At the r2SCAN meta-GGA level, K₃Au₅Tl in Imma, No. 74 shows a (ρλ)_max (worst transport axis) of 52.3 ×10⁻¹⁶ Ω m².
According to r2SCAN meta-GGA, Zr₂Ru₅B₂Sb in P4/mbm, No. 127 has a (ρλ)_max (worst transport axis) of 49.3 ×10⁻¹⁶ Ω m².
At the r2SCAN meta-GGA level, Ta₅Ga₃B in P6₃/mcm, No. 193 shows a (ρλ)_max (worst transport axis) of 34.8 ×10⁻¹⁶ Ω m².
According to r2SCAN meta-GGA, Ni₂Ga₃ in P-3m1, No. 164 has a (ρλ)_max (worst transport axis) of 18.8 ×10⁻¹⁶ Ω m².
At the r²SCAN+rVV10 level, Mn₂TeSe₃ in Pm, No. 6 shows a (ρλ)_max (worst transport axis) of 30.5 ×10⁻¹⁶ Ω m² and a current spin polarisation P of 72 %.
According to r2SCAN meta-GGA, YIrAl₄ in Cmcm, No. 63 has a (ρλ)_max (worst transport axis) of 42.8 ×10⁻¹⁶ Ω m².
At the r2SCAN meta-GGA level, YbPdAl₂ in Cmcm, No. 63 shows a (ρλ)_max (worst transport axis) of 14.2 ×10⁻¹⁶ Ω m².
At the r2SCAN meta-GGA level, Ti₄Pt₂Cu₃ in P-3m1, No. 164 shows a (ρλ)_max (worst transport axis) of 26.9 ×10⁻¹⁶ Ω m².
According to r2SCAN meta-GGA, Pt₅GaP in P4/mmm, No. 123 has a (ρλ)_max (worst transport axis) of 42.6 ×10⁻¹⁶ Ω m².
According to r2SCAN meta-GGA, Zr₂Nb₄Ge₃C₃ in C2/c, No. 15 has a (ρλ)_max (worst transport axis) of 30.7 ×10⁻¹⁶ Ω m².
According to r2SCAN meta-GGA, Y₆Fe₂Sb in Immm, No. 71 has a (ρλ)_max (worst transport axis) of 78.7 ×10⁻¹⁶ Ω m² and a current spin polarisation P of 1 %.
At the r2SCAN meta-GGA level, La₂Au₂Ge₃ in Cmcm, No. 63 shows a (ρλ)_max (worst transport axis) of 61.0 ×10⁻¹⁶ Ω m².
At the r2SCAN meta-GGA level, Ni5InGa2 in I4/mmm shows a (ρλ)_max (worst transport axis) of 11.1 ×10⁻¹⁶ Ω m².
According to r2SCAN meta-GGA, ScPd₆Tl in P4/mmm, No. 123 has a (ρλ)_max (worst transport axis) of 17.1 ×10⁻¹⁶ Ω m².
According to r²SCAN+rVV10, BaCoSb₂ in Cmcm, No. 63 has a (ρλ)_max (worst transport axis) of 40.0 ×10⁻¹⁶ Ω m².
According to r2SCAN meta-GGA, Sc₂OsGa in P4/mmm, No. 123 has a (ρλ)_max (worst transport axis) of 18.6 ×10⁻¹⁶ Ω m².
According to r2SCAN meta-GGA, Sc₃FeGa₃Sn₂ in P-62m, No. 189 has a (ρλ)_max (worst transport axis) of 139 ×10⁻¹⁶ Ω m².
At the r2SCAN meta-GGA level, MgZn2-type Na₂Ba shows a (ρλ)_max (worst transport axis) of 60.5 ×10⁻¹⁶ Ω m².
According to r2SCAN meta-GGA, Am₆ZrO₁₂ in R-3, No. 148 has a (ρλ)_max (worst transport axis) of 90.3 ×10⁻¹⁶ Ω m² and a current spin polarisation P of 100 %.
According to r2SCAN meta-GGA, Ru₃RhAl₄ in I4/mmm, No. 139 has a (ρλ)_max (worst transport axis) of 9.69 ×10⁻¹⁶ Ω m².
According to r2SCAN meta-GGA, Th₃Ge₂ in P4/mbm, No. 127 has a (ρλ)_max (worst transport axis) of 24.0 ×10⁻¹⁶ Ω m².
At the r2SCAN meta-GGA level, Ni₆CuAl₃ in P2₁/m, No. 11 shows a (ρλ)_max (worst transport axis) of 21.1 ×10⁻¹⁶ Ω m².
According to r2SCAN meta-GGA, Ni₂CuZn in Cm, No. 8 has a (ρλ)_max (worst transport axis) of 9.59 ×10⁻¹⁶ Ω m².
At the r2SCAN meta-GGA level, Li₃MnNp₃Se₈ in R-3m, No. 166 shows a (ρλ)_max (worst transport axis) of 166 ×10⁻¹⁶ Ω m² and a current spin polarisation P of 100 %.
At the r2SCAN meta-GGA level, Y3Rh8In in R3m shows a (ρλ)_max (worst transport axis) of 19.4 ×10⁻¹⁶ Ω m².
According to r2SCAN meta-GGA, orthorhombic MnFeP in Pnma has a (ρλ)_max (worst transport axis) of 71.6 ×10⁻¹⁶ Ω m² and a current spin polarisation P of 55 %.
According to r2SCAN meta-GGA, Sr2Ag3AuAl4 in P-4m2 has a (ρλ)_max (worst transport axis) of 25.3 ×10⁻¹⁶ Ω m².
At the r²SCAN+rVV10 level, In₂Bi in Immm, No. 71 shows a (ρλ)_max (worst transport axis) of 14.9 ×10⁻¹⁶ Ω m².
According to r2SCAN meta-GGA, ZrFe2P2 in I4/mmm has a (ρλ)_max (worst transport axis) of 18.2 ×10⁻¹⁶ Ω m².
According to r2SCAN meta-GGA, Sc₅Al₂ in R-3m, No. 166 has a (ρλ)_max (worst transport axis) of 37.6 ×10⁻¹⁶ Ω m².
At the r2SCAN meta-GGA level, Ba₂ZnSi in P2₁/m, No. 11 shows a (ρλ)_max (worst transport axis) of 133 ×10⁻¹⁶ Ω m².
According to r2SCAN meta-GGA, Sr₇Al₁₃ in P-3m1, No. 164 has a (ρλ)_max (worst transport axis) of 54.2 ×10⁻¹⁶ Ω m².